Calculated properties

Compound, Space group, Method, Effective hole mass in the layer plane [m_0], Density-of-states mass md* for holes [m_0], Effective density of states at the valence band edge at room temperature [cm^-3], Energy separation to the next valence band of the same spin [eV], Energy distance to the opposite-spin VBM [eV]
V3TeI4Cl3, Cm, r2SCAN+U+rVV10, 2.5, 3.2, 1.4e+20, 0.00, 0.06
NpBr4, C2/m, r2SCAN+rVV10, 4.1, 4.3, 2.2e+20, 0.03, 0.31
Li2PuCl8, "C2/m, #12", r2SCAN+rVV10, 3.2, 5.9, 3.6e+20, 0.11, 0.52
CsHfCl14, "P1, #1", r2SCAN+rVV10, 11, 11, 9.1e+20, 0.03, 0.01
AgNpBr4, "P2/m, #10", r2SCAN+rVV10, 1.4, 4.2, 2.1e+20, 0.03, 0.90
NbP2Se6, "P1, #1", r2SCAN+rVV10, 3.0, 4.6, 2.5e+20, 0.73, 0.72
V3OF11, "P1, #1", r2SCAN+U+rVV10, 5.6, 7.8, 5.5e+20, 0.00, 0.22
CuNpCl6, C2/m, r2SCAN+rVV10, 7.8, 9.5, 7.4e+20, 0.00, 0.46